Simulation summary

r2SCAN predicts that VSi [#198] has an average volume per atom of 13.1 Å³ per atom.

Experiment gives NaOH (α, Cmcm) a formation enthalpy of -1.479 eV/atom (298 K). PBEsol predicts that NaOH [#36] has a formation energy per atom of -1.34 eV/atom.